First-principles data

- Ni(Me-amd)2 adsorbed on Ni-terminated δ-Ni2Si(100) (axes b < a < c), Me-amd: N,N'-dimethylacetamidinate: r2SCAN+rVV10//rev-vdW-DF2 (remark: the same calculation in rev-vdW-DF2 missed its lab check) adsorbate binding energy (negative = attractive) -4.62 eV, formation energy relative to Ni(s), CH4(g), NH3(g) and H2(g) 7.07 eV
- HexSH adsorbed on hydroxylated anatase TiO2(001), with 4.7 terminal OH per nm², not dissociated, surface concentration 0.78E14 cm-2: rev-vdW-DF2//r2SCAN+rVV10 (remark: not checked against measurements; the real surface's reconstruction is left out) electronic adsorption energy ΔE_ads, exothermic negative -0.76 eV
- adsorbed SiF2 on alpha-cristobalite SiO2(101), 4.9 single SiOH/nm², not dissociated, surface concentration 0.61E14 cm-2: RPBE-D3//r2SCAN+rVV10 (remark: the same calculation in r2SCAN+rVV10 missed its lab check; at best metastable, as a reacted form is lower in r2SCAN+rVV10) electronic adsorption energy ΔE_ads, exothermic negative -0.53 eV
- SiCl3CH3 on the Si-terminated (110) surface of Mo3Si: RPBE//rev-vdW-DF2 (remark: the same calculation in rev-vdW-DF2 missed its lab check) adsorbate binding energy (negative = attractive) 0.32 eV, ΔE_f [CH4(g)/SiH4(g)/HCl(g)/H2(g) reference] -1.64 eV
- H-precovered Rh(111) (11.9 H per nm²) with adsorbed RhCl(CO)2, simulation cell of 1.01 nm² in the surface plane: r2SCAN+rVV10//rev-vdW-DF2 (remark: the same calculation in rev-vdW-DF2 missed its lab check on clean surfaces; the slab's lower magnetic state isn't used) adsorbate binding energy (negative = attractive) -3.19 eV, change in adsorbate binding energy from the clean surface (positive = weakened, negative = strengthened) 0.95 eV
- EtSH adsorbed on Ir(111), with a quarter layer of O in fcc hollows (2×2), coverage 0.98 per nm², intact: rev-vdW-DF2 (remark: not checked against measurements) electronic adsorption energy ΔE_ads, exothermic negative -1.65 eV
- Al(N(CH3)2)3 adspecies on the (110) surface of Al/Rh-terminated RhAl: RPBE//rev-vdW-DF2 (remark: the same calculation in rev-vdW-DF2 missed its lab check) adsorbate binding energy (negative = attractive) -0.83 eV, formation energy relative to Al(s), CH4(g), NH3(g) and H2(g) 5.62 eV
- ClF3 on Ge(100)-(2×1) with each dimer atom capped by a single H, not dissociated, surface concentration 0.78E14 cm-2: r2SCAN+rVV10 (remark: not checked against measurements; at best metastable, as a reacted form is lower in r2SCAN+rVV10) electronic adsorption energy ΔE_ads, exothermic negative -0.55 eV